DFT results

* BaPtO3 (P63/mmc): r2SCAN density 8.99 g/cm³, energy above competing phases 130 meV/atom, cohesive energy 4.86 eV/atom
* Th2GeTe (R-3m): PBEsol density 9.50 g/cm³, states at Fermi level 0.52 per eV per atom